{"compound": "CHfN2Ta2", "space_group": "I4mm, #107", "method": "optB88-vdW", "density of states within about 0.2 eV of the Fermi level [states/eV per atom]": 0.285}
{"compound": "NiAs-type magnesium telluride", "space_group": "P63/mmc, #194", "system": "+4.5% shear, axes [1-100] and [11-20]", "method": "r2SCAN", "remark": "without LO-TO splitting", "highest zone-center phonon [cm-1]": 309}